Computed values

1. unsaturated bond on a Si atom bonded to three other Si atoms, close to the interface of HfO₂ on Si(001), 0.7 Å into the Si from interface 2, the lower (001) face of Si against HfO2, total charge 0, reaction: Si-H + H2O → Si-OH + H2: HISS (remark: one path at one site in one model; an end point may not be fully relaxed; the path dips below its end; not checked against measurements) energy change of the reaction (products minus reactants) -0.77 eV
2. Si₂Ge-back-bonded Ge dangling bond near the interface of SiO₂ with strain-free Si₀.₇₅Ge₀.₂₅(001), 1.4 Å into the Si0.75Ge0.25 from interface 1, total charge 0, reaction: Ge• + H2O → Ge-OH + H: HISS (remark: one path at one site in one model; the bonds that change differ from those named; the released atom ends up bonded, not free; the products have a lower arrangement; not checked against measurements) energy change of the reaction (products minus reactants) 0.82 eV
3. near-interface Ga dangling bond with three N back-bonds at SiO₂ on both polar faces of Al₀.₂₅Ga₀.₇₅N, 0.6 Å into the Al0.25Ga0.75N from interface 1, the metal face, (0001), of Al0.25Ga0.75N against SiO2, total charge 0, reaction: among the atoms of Ga• + H2S, a step that breaks Ga-O and S-H and forms Al-S, Ga-O and O-H: LC-ωPBE (remark: one path at one site in one model; not checked against measurements) energy change of the reaction (products minus reactants) -0.06 eV
4. regular Hf–O bond near the a-HfO₂/monolayer MoS₂ interface, 2.1 Å into the amorphous HfO2 from interface 1, total charge 0, reaction: Hf-O + HF → Hf-F + H-O: RPBE (remark: one path at one site in one model; the start was held apart, and is no minimum; not checked against measurements) energy change of the reaction (products minus reactants) -1.34 eV
5. oxygen vacancy near the HfO₂/GaN(0001) interface, 4.8 Å into the amorphous HfO2 from interface 1, the Ga face, (0001), of GaN against HfO2, total charge +1, reaction: H in the O vacancy → the vacancy + H on a nearby anion: HISS (remark: one path at one site in one model; not checked against measurements) energy change of the reaction (products minus reactants) 2.17 eV
6. Ge dangling bond back-bonded to two Ge and one O near the SiO₂/Ge(001) interface, 0.6 Å into the Ge from interface 1, total charge 0, reaction: Ge• + HCl → Ge-Cl + H: RPBE (remark: one path at one site in one model; the released atom ends up bonded, not free; an end point may not be fully relaxed; may include a change elsewhere in the stack; the path dips below its start; not checked against measurements) energy change of the reaction (products minus reactants) 0.53 eV
7. V_O near an interface of HfO₂/SiO₂/Si(110), 0.5 Å into the amorphous SiO2 from interface 1, the upper (110) face of Si against SiO2, total charge +1, reaction: among the atoms of Si-H-Si, a step that breaks Si-H and forms Si-Si and O-H: DFT (r2SCAN) (remark: one path at one site in one model; the products have a lower arrangement; not checked against measurements) energy change of the reaction (products minus reactants) 0.43 eV
8. O vacancy near the amorphous Y₂O₃/amorphous SiO₂ interface, 1.3 Å into the amorphous Y2O3 from interface 1, total charge 0, reaction: among the atoms of the O vacancy + H2, a step that breaks Y-O, Y-H, Y-O and Y-H and forms Y-H, Y-O, Y-H and Y-H: r2SCAN+rVV10 (remark: one path at one site in one model; an end point may not be fully relaxed; the path dips below its end; not checked against measurements) energy change of the reaction (products minus reactants) 0.09 eV